{"formula": "hexagonal Lu3CuSiS7", "sg": "P6_3", "xc": "HSE06, on the structure from r2SCANh, of the electrons alone, at long wavelengths", "index of refraction calculated with HSE06": 2.560, "birefringence Δn calculated with HSE06": 0.036}
{"formula": "NaBF4", "sg": "I-42m", "xc": "HSE06, on the structure from HSE06, of the electrons alone", "index of refraction calculated with HSE06": 1.304, "birefringence Δn calculated with HSE06": 0.007, "observed": "NaBF4 (ferruccite): refractive index = 1.3012 (at 589 nm, orthorhombic)"}